First-principles data

Crystal & Symmetry & Functional & Remark & Result \\
\hline
CdIn3 & Pm-3m & DFT-r2SCAN & - & formation energy per atom 0.02 eV/atom \\
Zr2BBr2 & P-3m1 & rev-vdW-DF2 & - & formation energy per atom -1.22 eV/atom \\
SiHBr & P21/m & DFT-HSE06 & - & calculated direct band gap 2.88 eV \\
Tm2Cd4Zn3 & C2/m & DFT-r2SCAN & - & formation energy per atom -0.31 eV/atom \\
CaPb2Sn & P4/mmm & DFT-r2SCAN & - & volume per atom 28.7 Å3/atom \\
DyScOS2 & P4/nmm & DFT-r2SCAN & 4f levels left out & calculated Eg 0.26 eV \\
Li3Ni2 & I41/amd & DFT-r2SCAN & - & volume per atom 13.7 Å3/atom \\
CsKV2S6 & P1 & r²SCAN, of the electrons alone & - & index of refraction 2.484; n_max − n_min 0.995 \\